First-principles data

PBEsol gives Sc4InGaC2 (R-3m) a volume of 17.3 Å³ per atom.
PBEsol+U gives rhombohedral HfCo2NiO6 (R3) (+2.4% isotropic strain within the (0001) plane) (remark: doubtful: the cells may be in different spin or electronic states, so their differences needn't come from the stated change) a net magnetic moment of 0.40 μB per atom.
HSE06 predicts that trigonal Ge2Ga2Te5 (P-3m1) (+1% isotropic strain within the (0001) plane) has a computed band gap of 0.00 eV.
MS-PBEl gives monoclinic PtVGe (P2_1/m) a density of states within about 0.2 eV of the Fermi level of 0.485 states/eV per atom.
r2SCAN predicts that monoclinic Ni2F5 (C2/c) has a net magnetic moment of 0.43 μB per atom.
PBEsol predicts that BaSrRh2O6 (P3m1) (+2.4% biaxial strain in the (0001) plane) has a volume of 14.4 Å³ per atom.
r²SCAN+rVV10 predicts that cubic Cu4CoNb (F-43m) (-3% isotropic strain within the (001) plane) (remark: doubtful: the average over energy may be far from the value at the Fermi level itself, and can even change the other way) has a density of states within about 0.2 eV of the Fermi level of 0.372 states/eV per atom.
r²SCAN+rVV10 gives rhombohedral Ga2B2N3As (R3m) a density of states within about 0.2 eV of the Fermi level of 0.135 states/eV per atom.
TM predicts that Ti3W5 (Im-3m) has a density of states within about 0.2 eV of the Fermi level of 1.312 states/eV per atom.
r2SCAN predicts that orthorhombic HfNa2Cs2Se4 (C222) has a hole mass (harmonic mean over directions) of 1.423 m_e.
r2SCAN gives La3IrNi2Pb3 (P-62m) a density of states within about 0.2 eV of the Fermi level of 0.451 states/eV per atom.
MS1 gives tetragonal Y4La4Ba (I4/mmm) a computed band gap of 0.00 eV.
MACE-MPA-0 (machine-learned potential) predicts that orthorhombic AgCu3Ni6Ca2 (Imm2) (uniaxial [001] strain of -1.5%) has a volume of 14.8 Å³ per atom.
MACE-MPA-0 (machine-learned potential) gives LiTaPt2 (P4/mmm) a formation energy of -0.67 eV per atom.
SCAN+rVV10 predicts that rhombohedral GaNi2PtSc4 (R-3m) has a volume of 16.7 Å³ per atom.
HLE17 gives tetragonal CdSiN2 (I-42d) (+2.4% biaxial strain parallel to (001), zero out-of-plane strain) a hole mass (harmonic mean over directions) of 1.277 m_e.
r2SCAN predicts that orthorhombic Sn3CuAgAu7 (Imm2) has a formation energy of 0.02 eV per atom.
r2SCAN gives monoclinic FeY2C2 (C2/m) (ferromagnetic (100) sheets with alternating magnetization) a density of states within about 0.2 eV of the Fermi level of 0.409 states/eV per atom and a largest spin moment on one atom of 1.791 μB.
rev-vdW-DF2 gives NbV2Se4Te2 (P3m1) (spins alternating (11-20) planes) a density of 6.470 g/cm³ and a mean distance to the nearest neighbour of 2.594 Å.
HSE06 predicts that trigonal Al3PtIrMo3 (P3) (P3 ordered phase, 58% dissimilar pairs) has a computed band gap of 0.00 eV.
r2SCAN predicts that orthorhombic Ti3SiB (Cmcm) (P = 2 GPa) has a density of states within about 0.2 eV of the Fermi level of 0.636 states/eV per atom.
LAK gives post-perovskite MgGeO3 (Cmcm) (-0.5% isotropic strain within the (001) plane) a hole mass (harmonic mean over directions) of 1.615 m_e, an energy relative to the unstrained cell of 0.793 meV/atom and a mean in-plane stress, positive in tension of -2.245 GPa.
HSE06 gives tetragonal Zr4Mg5 (I4/mmm) (+1% isotropic strain within the (110) plane) a volume of 23.0 Å³ per atom.
AM05 gives Ba2OsP2 (I4/mmm) a net magnetic moment of 0.04 μB per atom.
SevenNet-l3i5 (machine-learned potential) gives triclinic Ta6S (P-1) a bulk modulus of 197 GPa.
CHGNet 0.3.0 (machine-learned potential) predicts that monoclinic W2ZnMgO8 (P2) has a volume of 11.5 Å³ per atom.
r2SCAN predicts that triclinic Ru2NbTa3 (P-1) (remark: doubtful: the cells may differ in a second way, such as a distortion that only some of them made, so their differences needn't come from the stated change) has a density of states within about 0.4 eV of the Fermi level of 0.703 states/eV per atom and an energy relative to the Amm2 order of -1.984 meV/atom.
r²SCAN+rVV10 predicts that monoclinic NbTaPtTe6 (Cm) (+1.5% isotropic strain within the (001) plane) has a lattice constant a of 13.93 Å, a lattice constant b of 3.640 Å, a lattice constant c of 11.28 Å, a density of 8.113 g/cm³, a mean distance to the nearest neighbour of 2.716 Å and a shortest distance from Te to its first shell of neighbours of 2.616 Å.
r2SCAN gives orthorhombic Al4NiPt2Ru (Cmmm) (+2% isotropic strain within the (010) plane) a longest distance from Ru to its first shell of neighbours of 3.132 Å and a strain normal to the (010) plane of -3.221 %.
r2SCAN gives orthorhombic Al3Ga2Sc3P8 (Cmm2) (+1.6% isotropic strain within the (001) plane) a computed band gap of 1.23 eV.
BEEF-vdW gives Co2LiSi (Fm-3m) a volume of 10.3 Å³ per atom.
PBEsol gives tetragonal CrRb2Cl2Br2 (I4/mmm) (FM) a net magnetic moment of 0.57 μB per atom.